{"compound": "MnMg₂Lu₃S₈", "space_group": "No. 166", "method": "r2SCAN", "DOS at the Fermi level [per eV per atom]": 0.20}
{"compound": "Fe₃Zr₂Hf", "space_group": "No. 123", "method": "r2SCAN", "DOS at the Fermi level [per eV per atom]": 0.38}
{"compound": "RuY₃N", "space_group": "No. 63", "method": "r2SCAN", "DOS at the Fermi level [per eV per atom]": 0.41}
{"compound": "Sn₃Pd₄NiSr₂", "space_group": "No. 115", "method": "r2SCAN", "DOS at the Fermi level [per eV per atom]": 0.54}
{"compound": "Sn₃InPt₄Sr₂", "space_group": "No. 115", "method": "r2SCAN", "DOS at the Fermi level [per eV per atom]": 0.50}
{"compound": "SrPt3Ag2", "space_group": "P6/mmm", "method": "r2SCAN", "DOS at the Fermi level [per eV per atom]": 0.31}
{"compound": "NbNiSi", "space_group": "Pnma", "method": "r2SCAN", "DOS at the Fermi level [per eV per atom]": 0.61}
{"compound": "Al₃Mn₂Cr₄C₃", "space_group": "No. 15", "method": "r2SCAN", "DOS at the Fermi level [per eV per atom]": 0.28}
{"compound": "Cu2ZnInSe4", "space_group": "I-42m", "method": "r2SCAN", "DOS at the Fermi level [per eV per atom]": 0.53}
{"compound": "PtRh₅Ni₂", "space_group": "No. 139", "method": "r2SCAN", "DOS at the Fermi level [per eV per atom]": 0.97}
{"compound": "Zn₂NiCa₃", "space_group": "No. 62", "method": "r2SCAN", "DOS at the Fermi level [per eV per atom]": 0.68}
{"compound": "Al₁₂RuMn", "space_group": "No. 38", "method": "r2SCAN", "DOS at the Fermi level [per eV per atom]": 0.23}